Simulation summary

At the r²SCAN+SOC level, neutral Va_{Hf} in Hf2Ti2Al3 (Cmmm) (28-site supercell, all Δμ = 0 relative to the elemental phases) (remark: doubtful: it includes the strain energy of another functional's geometry) shows a formation energy of 3.97 eV.
At the vdW-DF2 level, In_{Ga} in Ga2SiS (I-42d) (substitution level 1/20) (remark: doubtful: it includes the strain energy of another functional's geometry) shows a substitution energy of 0.37 eV.